Calculated properties

- monoclinic NiNCl2 (C2/m, monoclinic): r²SCAN+U+rVV10 μ_0M_s 0.26 T
- tetragonal Ga3Ni12V (P4/mmm, tetragonal): DFT-r2SCAN magnetic moment 0.12 μB/atom
- orthorhombic Ga3ZnCa2 (Fmmm, orthorhombic): DFT-r2SCAN average net Bader charge per Ca atom 1.37 e, average net Bader charge per Zn atom -0.48 e, average net Bader charge per Ga atom -0.75 e
- monoclinic RuK2O2F4 (C2/m, monoclinic): DFT-r2SCAN DOS effective mass md* of the conduction band 14 m_0, conduction band effective density of states Nc at room temperature 1.4e+21 cm⁻³, energy separation to the next conduction band 0.05 eV, hole mass 12 m_0, hole DOS mass mdh 23 m_0, effective density of states in the valence band at room temperature 2.7e+21 cm⁻³
- tetragonal Al4AgSr2Ge3 (P-4m2, tetragonal): DFT-r2SCAN CIE 1976 lightness 78, colour parameter a* 0.00, yellowness (b*) -3, C*ab 3
- O3-sodium titanium disulfide (R-3m, rhombohedral): DFT-r2SCAN mean Na Bader volume 8.7 Å³, mean Ti Bader volume 9.7 Å³, mean S Bader volume 27.5 Å³
- tetragonal SnAu2La2 (P4/mbm, tetragonal): DFT-HSE06 calculated bandgap energy 0.00 eV
- MgNiRh (Imma): DFT-r2SCAN shear modulus of elasticity 72.8 GPa, Young's modulus 189 GPa, Poisson ratio 0.30, mass density 7.23 g/cm³, inverse volume compressibility 154 GPa, universal anisotropy index (5G_V/GR + KV/KR − 6) 0.28
- tetragonal Mn5GeB2 (I4/mcm, tetragonal): DFT-r2SCAN slope of ln(magnetic moment) vs. ln(volume) 1.51, inverse volume compressibility 124 GPa
- triclinic NaBi6O20As4 (P-1, triclinic): DFT-r2SCAN magnetic moment 0.03 μB/atom
- monoclinic Nb2TiBaO8 (C2/m, monoclinic): DFT-r2SCAN energy above the ground-state hull 122 meV/atom, cohesive energy Ec 6.58 eV/atom, mass density 4.16 g/cm³
- rhombohedral Pt4Er3 (R-3, rhombohedral): DFT-r2SCAN shear modulus of elasticity 34.2 GPa, Young's modulus 94.3 GPa, Poisson ratio 0.38, mass density 15.4 g/cm³, inverse volume compressibility 130 GPa, universal anisotropy index (5G_V/GR + KV/KR − 6) 0.39
- hexagonal Ga2Ni3Tb (P6/mmm, hexagonal): DFT-r2SCAN Tb 5d projected DOS at the Fermi level (states/eV per Tb atom) 0.53, Ni 3d projected DOS at the Fermi level (states/eV per Ni atom) 0.42, Ga 4s projected DOS at the Fermi level (states/eV per Ga atom) 0.026, Ga 4p projected DOS at the Fermi level (states/eV per Ga atom) 0.31
- rhombohedral PaAcPb2Se6 (R3, rhombohedral): r²SCAN+rVV10 protactinium 6d occupation number per atom 2.7, protactinium 5f occupation number per atom 1.7, mean energy of the filled protactinium 5f states measured from the valence band edge -1.14 eV, selenium 4p occupation number per atom 4.5, mean energy of the filled selenium 4p states measured from the valence band edge -1.78 eV
- tetragonal FeNb4Ge3 (I4/mcm, tetragonal): DFT-r2SCAN germanium 4p occupation number per atom 2.9, centroid of the occupied Ge 4p PDOS (EF = 0) -3.88 eV
- triclinic PdSeI2 (P-1, triclinic): r²SCAN+rVV10 mean Pd Bader volume 19.0 Å³, mean Se Bader volume 23.9 Å³, mean I Bader volume 38.8 Å³